transition-state theory on rev-vdW-DF2//r2SCAN+rVV10 gives tetrakis(dimethylamido)hafnium adsorbed on a full inhibitor layer of acetic acid (bound by AcOH + OH* → C2H3O2* + H2O; 5.4 per nm²), less one molecule per cell, on a-Al2O3 with a surface OH coverage of 7.2 per nm² (A = 1.11 nm², P = 10 Pa) (remark: not checked against measurements; one patch of a glass that a learned potential made; the reference layer relaxed to a lower form; the slab has a lower form; with estimated vibrations) a log₁₀ of the equilibrium fractional surface coverage of the undissociated molecule at 250 °C, reactions excluded of -11.2. PBEsol on HSE06 geometries gives a H interstitial in monoclinic HfO2 [P21/c, monoclinic] (charge 0, spin 1/2, about C1 symmetry, nucleus: O with 4 Hf at 2.12 to 2.25 Å and 1 H at 2.20 Å, 2.2 Å from the atom with the most spin) (remark: this charge is never the stable one) an isotropic ¹⁷O hyperfine constant A_iso of -27.2 MHz, a ¹⁷O dipolar hyperfine coupling T (A∥ = a_iso + 2T) of -8.24 MHz, a nuclear quadrupole coupling constant of ¹⁷O of -0.66 MHz and a N↑ − N↓ in the atom's Voronoi cell of 0.052 electrons. HSE06 on r2SCAN geometries gives an O atom (bonded to 1 In, 1 Ga and 1 Zn at 1.79 to 2.05 Å) in non-crystalline InGaZnO4 formed by cooling at 3 kelvin per picosecond (non-defective cell, melt-quench realization 2) (remark: such values missed their lab check; a learned potential made the glass) a NQCC C_Q for ¹⁷O of 4.74 MHz. rev-vdW-DF2 gives the surface reaction NH2N_ads → NH2_ads + N_ads on single-crystal Ir(211) (remark: not checked against measurements) a ΔE_rxn (species adsorbed separately) of -1.56 eV. harmonic transition-state theory on rev-vdW-DF2 gives CH3CCH(ads) → CH3CC(ads) + H(ads) on NiAl(110) with mixed Al/Ni termination (remark: this method missed its lab check on barriers) a log10 k_fwd (s⁻¹) at 200 °C of 1.0, a log10 k_fwd (s⁻¹) at 300 °C of 3.3, a log10 k_fwd (s⁻¹) at 400 °C of 4.9, a log₁₀(k_−1/s⁻¹), reverse step, per site with θ = 1 for each reacting adsorbate, T = 300 °C of 5.4 and a log10 of the reactive sticking coefficient at 300 °C of 0.0. ωB97X-D3(BJ) gives the gas-phase transition state leading from WF6 + SiCl(OSiH3)3 to WClF5 + SiF(OSiH3)3 (singlet path; second reactant: a molecular model of a chloride; surface modeled: silica) a length of the W-F bond being cleaved of 2.13 Å, a breaking-bond W-F MBO of 0.41, a length of the Si-Cl bond being cleaved of 2.37 Å, a breaking-bond Si-Cl MBO of 0.56, a length of the forming W–Cl bond of 2.48 Å and a Mayer bond order of the forming W-Cl bond of 0.70. optB88-vdW//r2SCAN+rVV10 gives the reaction MoO2Br2 → MoO2Br* + Br* at a full inhibitor layer of acetic acid (bound by AcOH → C2H3O* + O* + ½ H2; 3.9 per nm²) on clean (110) facet of Mo (simulation cell cross-section 1.54 nm²) (remark: not checked against measurements; an unconfirmed saddle) an apparent barrier (transition state vs. separated reactants) of -1.81 eV and an activation energy from the adsorbed state of 0.11 eV. ωB97M-V with measured sublimation enthalpies and rev-vdW-DF2's formation energy of the solid predicts that the reaction 2 Ni(CO)4(g) + 1/2 Si2H6(g) → Ni2Si(s) + 8 CO(g) + 3/2 H2(g) (remark: this method missed its lab check) has a reaction enthalpy at 298 K of -0.39 eV.